Simulation summary

gas-phase dissociative ionization e⁻ + TiMeF2 → TiMeF + F⁺ + 2 e⁻
functional: CCSD(T)//ωB97X-D3(BJ)
remark: not checked against measurements
thermodynamic threshold (T = 0 K): 23.93 eV

gas-phase dissociative electron attachment e⁻ + Rh(Me-amd)(C2H4) → Rh(C2H4) + Me-amd⁻, Me-amd: N,N'-dimethylacetamidinato
functional: ωB97M-V//ωB97X-D3(BJ)
remark: not checked against measurements
thermodynamic threshold (T = 0 K): 1.36 eV

gas-phase dissociative ionization e⁻ + GeF4(NHMe2) → GeF4⁺ + HNMe2 + 2 e⁻
functional: PBE0-D3(BJ)//ωB97X-D3(BJ)
remark: not checked against measurements
thermodynamic threshold (T = 0 K): 15.48 eV

the gas-phase dissociative electron attachment e⁻ + SeH → Se + H⁻
functional: B2GP-PLYP-D3(BJ)//ωB97X-D3(BJ)
remark: not checked against measurements
thermodynamic threshold (T = 0 K): 2.60 eV

gas-phase ion-pair formation e⁻ + MoCl4(NCMe) → MoCl4⁻ + MeCN⁺ + e⁻, NCMe: acetonitrile
functional: ωB97M-V//ωB97X-D3(BJ)
remark: not checked against measurements
thermodynamic threshold (T = 0 K): 9.76 eV

the gas-phase dissociative electron attachment e⁻ + MgEtCl → MgCl⁻ + C2H5
functional: CCSD(T)//ωB97X-D3(BJ)
remark: not checked against measurements
thermodynamic threshold (T = 0 K): 0.86 eV

gas-phase dissociative electron attachment e⁻ + GaMe2(CF3) → GaMe2⁻ + CF3
functional: PBE0-D3(BJ)//ωB97X-D3(BJ)
remark: not checked against measurements
thermodynamic threshold (T = 0 K): 2.23 eV

the gas-phase dissociative ionization e⁻ + InHMe → InH + CH3⁺ + 2 e⁻
functional: ωB97M-V//ωB97X-D3(BJ)
remark: not checked against measurements
thermodynamic threshold (T = 0 K): 10.88 eV

gas-phase dissociative ionization e⁻ + ZrF4(OMe2) → ZrF4⁺ + Me2O + 2 e⁻
functional: r²SCAN-D4//ωB97X-D3(BJ)
remark: not checked against measurements
thermodynamic threshold (T = 0 K): 14.30 eV

gas-phase NH2⁺ formation via e⁻ + B(NH2)2 → B(NH2) + NH2⁺ + 2e⁻
functional: ωB97M-V//ωB97X-D3(BJ)
remark: not checked against measurements
thermodynamic threshold (T = 0 K): 14.92 eV

gas-phase dissociative ionization e⁻ + ZrCl3(OSiMe3) → ZrCl2(OSiMe3) + Cl⁺ + 2 e⁻
functional: PBE0-D3(BJ)//ωB97X-D3(BJ)
remark: not checked against measurements
thermodynamic threshold (T = 0 K): 17.97 eV

gas-phase electron-impact dissociative ionization TeCl(NH2) + e⁻ → Cl⁺ + Te(NH2) + 2e⁻
functional: B2GP-PLYP-D3(BJ)//ωB97X-D3(BJ)
remark: not checked against measurements
thermodynamic threshold (T = 0 K): 15.58 eV

gas-phase ion-pair formation e⁻ + SiMe(OH) → Si(OH)⁺ + CH3⁻ + e⁻
functional: ωB97M-V//ωB97X-D3(BJ)
remark: not checked against measurements
thermodynamic threshold (T = 0 K): 9.60 eV

gas-phase dissociative electron attachment e⁻ + BH2(NHtBu) → BH2⁻ + NHtBu
functional: PBE0-D3(BJ)//ωB97X-D3(BJ)
remark: not checked against measurements; a ground state's spin is unsure
thermodynamic threshold (T = 0 K): 5.32 eV

gas-phase dissociative ionization e⁻ + BH(NMe2)2 → B(NMe2)2 + H⁺ + 2 e⁻
functional: r²SCAN-D4//ωB97X-D3(BJ)
remark: not checked against measurements
thermodynamic threshold (T = 0 K): 17.87 eV

gas-phase ion-pair formation e⁻ + ZnMe(iPr) → ZnMe⁻ + iPr⁺ + e⁻
functional: CCSD(T)//ωB97X-D3(BJ)
remark: not checked against measurements
thermodynamic threshold (T = 0 K): 9.40 eV